DFT results

r2SCAN run on In2Sc3Se6, (010) slab, about 12 Å thick (on the ordered crystal's own axes), with Al for the outermost In finished: work function = 5.20 eV
HSE06 run on monoclinic As6LaY5 (No. 12), (010) facet, 18.5 Å film finished: work function = 4.00 eV
r2SCAN run on α-SiZr, (110) facet, 6.6 Å film finished: work function = 3.93 eV
r2SCAN run on trigonal O6Os2Sr (No. 162), (10-11) facet, 10.2 Å film finished: work function = 4.52 eV
HSE06 run on Ti4FeZn (P4/mmm), (101) surface, 11.3 Å film finished: work function = 3.16 eV
r2SCAN run on rhombohedral Co2Fe2Mn3 (No. 160), (11-20) facet, 3.6 Å film (remark: doubtful) finished: work function = 3.86 eV
HSE12 run on Zr2CoNi (P21/m), (010) surface, 8.0 Å film finished: work function = 3.95 eV
optB88-vdW run on In2Pd3Sb, (110) slab, about 12 Å thick (on the ordered crystal's own axes) finished: work function = 4.54 eV
r²SCAN+SOC run on HfZr3N4 (P4/mmm), (110) surface, 9.1 Å film finished: work function = 1.99 eV
HSE06 run on hexagonal Pd6SiSn2 (No. 189), (10-10) facet, 12.0 Å film finished: work function = 4.55 eV
PBEsol run on hexagonal LaRhSn (No. 189), (10-10) facet, 6.4 Å film finished: work function = 2.63 eV
HISS run on monoclinic AgBrCl (No. 8), two-dimensional crystal, 1 layer (remark: doubtful) finished: work function = 6.93 eV